We ran CAM-B3LYP on TiSnO4 in I-4m2 (remark: doubtful: it includes the strain energy of another functional's geometry) and found that its energy relative to the composition-weighted average of TiO2 and SnO2 in their I41/amd forms is 39.67 meV per atom.